Computed values

Crystal & Symmetry & Functional & Remark & Result & experiment \\
\hline
VN (100)/AlSb (100) junction & - & r2SCAN+rVV10 & this method failed a lab check: work of separation & separation work 0.961 J m-2 & - \\
Si$_2$N$_2$O (110)/Ca$_3$BN$_3$ (110) heterojunction & - & r2SCAN+rVV10 with HSE06 band edges & - & valence band offset ΔE$_v$ (positive if lower in Ca$_3$BN$_3$) -2.75 eV; conduction band offset ΔE$_c$ (positive if lower in Ca$_3$BN$_3$) 2.61 eV & - \\
Au (111) deposited on SiO$_2$ (110) (rutile structure) & - & r2SCAN+rVV10 with HSE06 band edges & - & Φ$_{Bn}$ 2.94 eV & Au on SiO2 (amorphous): Schottky barrier for electrons = 4.1 eV (film, zero oxide field, internal photoemission) \\
KYS$_2$ (10$\bar{1}$4)/tetragonal BaTiO$_3$ (210) heterojunction & - & r2SCAN+rVV10 with HSE06 band edges & - & valence band offset ΔE$_v$ (positive if lower in BaTiO$_3$) 0.849 eV; conduction band offset ΔE$_c$ (positive if lower in BaTiO$_3$) 0.817 eV & - \\
BN on WTe2 & - & r2SCAN+rVV10 with HSE06 band edges & this method failed a lab check: barrier for holes & valence band offset ΔE$_v$ (positive if lower in BN) 2.03 eV & - \\
In$_3$Sr deposited on SiO$_2$ & - & r²SCAN & a learned potential made the glass & effective workfunction Φ$_{eff}$ 3.13 eV; work function of the separated electrode 2.48 eV; work of separation with slabs frozen at the interface geometry 1.24 J m-2 & - \\
InNbO$_4$ (110)/NaNO$_3$ (10$\bar{1}$4) junction & - & r2SCAN+rVV10 & - & separation work 0.806 J m-2; d$_{min}$ (film–substrate) 2.23 Å; interface dipole 1.38 eV & - \\
monolayer SnS2 on In(001) & - & r2SCAN+rVV10 & - & unrelaxed interfacial cleavage energy 0.584 J m-2; interlayer spacing at the contact 2.66 Å; work function Φ of the contact 4.06 eV; sheet-induced vacuum level shift 1.04 eV & - \\
YOBr/PtO$_2$ bilayer & - & HSE06 with r2SCAN's spin-orbit shift & - & calculated energy gap of PtO$_2$ 3.43 eV; calculated energy gap of YOBr 5.89 eV & - \\
LaMg$_3$ (110)/La$_2$SiO$_5$ (100) junction, coincidence cell 2 & - & r2SCAN+rVV10 & this method failed a lab check: work of separation & separation work 1.10 J m-2 & - \\
Sn (110)/NbAu$_2$ (11$\bar{2}$0) junction, coincidence cell 2 & - & r2SCAN+rVV10 & - & separation work 2.44 J m-2; d$_{min}$ (film–substrate) 2.70 Å; contact potential across the interface -0.565 eV & - \\
P63/mmc GaS(0001) on F-43m BN(110) & - & r2SCAN+rVV10 with HSE06 band edges & - & valence band offset ΔE$_v$ (positive if lower in BN) 1.90 eV; conduction band offset ΔE$_c$ (positive if lower in BN) -1.61 eV & - \\
YZn (111)/B (10$\bar{1}$1) junction & - & r2SCAN+rVV10 & this method failed a lab check: work of separation & separation work 3.93 J m-2 & - \\
AlGaN$_2$ (010) [wurtzite (10-10)]/Se (10$\bar{1}$0) junction & - & r2SCAN+rVV10 & - & separation work 0.624 J m-2; d$_{min}$ (film–substrate) 1.89 Å; interface dipole -0.374 eV & - \\
MgTiO$_3$ (10$\bar{1}$4)/Zn$_2$SiO$_4$ (11$\bar{2}$0) junction & - & r2SCAN+rVV10 & - & separation work 1.82 J m-2; d$_{min}$ (film–substrate) 1.91 Å; interface dipole -1.14 eV & - \\
F-43m GaSb(110) on P63/mmc SrIn2P2(10-12), fit 2 & - & r2SCAN+rVV10 & - & separation work 0.850 J m-2; d$_{min}$ (film–substrate) 2.35 Å; interface dipole 0.114 eV & - \\
orthorhombic BaZnOS (010) & Cmcm & r²SCAN & - & surface energy 0.5 J m-2 & - \\
Al (110)/RbTbS$_2$ (10$\bar{1}$4) interface, coincidence cell 2 & - & r2SCAN+rVV10 with HSE06 band edges & this method failed a lab check: a barrier's change between two metals on one substrate; 4f levels left out & Φ$_{Bn}$ 0.687 eV; Φ$_{Bp}$ 2.44 eV & - \\
Fm-3m Al(110) on Fm-3m Co2FeGa(110) & - & r2SCAN+rVV10 & - & separation work 3.43 J m-2; d$_{min}$ (film–substrate) 2.39 Å; contact potential across the interface -0.490 eV & - \\
hexagonal C (0001)/hexagonal BN (0001) junction & - & r2SCAN+rVV10 & - & d$_{min}$ (film–substrate) 3.35 Å; interface dipole -0.0810 eV & - \\
Fm-3m Ag(110) on Fd-3m Gd2Ti2O7(110) & - & r2SCAN+rVV10 & this method failed a lab check: work of separation & separation work 0.624 J m-2 & - \\
Sn (100)/WTe$_2$ (001) junction, coincidence cell 2 & - & r2SCAN+rVV10 & - & separation work 0.436 J m-2; d$_{min}$ (film–substrate) 3.21 Å; contact potential across the interface -0.611 eV & - \\
Ni$_3$Ge (111)/SiO$_2$ (101) [I$\bar{4}$2d] junction & - & r2SCAN+rVV10 & - & d$_{min}$ (film–substrate) 1.92 Å & - \\
HfSiO$_4$ (101)/GaAs (110) junction & - & r2SCAN+rVV10 & - & separation work 0.512 J m-2; d$_{min}$ (film–substrate) 2.00 Å; interface dipole -0.311 eV & - \\
cubic GaN (100)/ZnTe (100) junction, coincidence cell 2 & - & r2SCAN+rVV10 & - & separation work 1.90 J m-2; d$_{min}$ (film–substrate) 1.89 Å; interface dipole -0.511 eV & - \\
Sc$_2$C (01$\bar{1}$1)/ZnCl$_2$ (010) junction & - & r2SCAN+rVV10 & - & d$_{min}$ (film–substrate) 2.55 Å; interface dipole -1.28 eV & - \\
WS$_2$ monolayer on a Mg (0001) electrode & - & r2SCAN+rVV10 & - & unrelaxed interfacial cleavage energy 0.497 J m-2; interlayer spacing at the contact 2.74 Å; work function Φ of the contact 3.96 eV; sheet-induced vacuum level shift 0.390 eV & - \\
bilayer GeAs & - & r2SCAN+rVV10 & - & interfacial work of separation 0.296 J m-2; interlayer shear force constant per unit area 30.0 GPa/nm; vertical gap between the layers' outermost atomic centres 1.87 Å & - \\
WP$_2$ (010)/BaMg$_2$P$_2$ (10$\bar{1}$1) junction, coincidence cell 2 & - & r2SCAN+rVV10 & this method failed a lab check: work of separation & separation work 0.696 J m-2 & - \\
tetragonal Pd$_6$As & P4/mmm & r²SCAN & - & orientationally averaged coefficient of linear thermal expansion α$_L$ at 300 K from fully quasiharmonic r²SCAN calculations 13.3 ppm/°C; fraction of the positive contribution to thermal expansion canceled by modes with negative Grüneisen parameters at 300 K (r2SCAN) 0.00 % & - \\
BP (100)/Bi$_4$Si$_3$O$_{12}$ (100) junction & - & r2SCAN+rVV10 & - & d$_{min}$ (film–substrate) 1.42 Å & - \\
junction between Al$_{0.1875}$In$_{0.8125}$Sb and Ga$_{0.375}$Al$_{0.625}$Sb, coherently strained to (001)-oriented In$_{0.375}$Al$_{0.625}$Sb & - & HSE06 + SOC & - & conduction band offset ΔE$_c$ (positive if lower in Al0.1875In0.8125Sb) 0.384 eV; valence band offset ΔE$_v$ (positive if lower in Ga0.375Al0.625Sb) 0.190 eV; calculated energy gap of Al0.1875In0.8125Sb 0.473 eV; calculated energy gap of Ga0.375Al0.625Sb 1.05 eV & - \\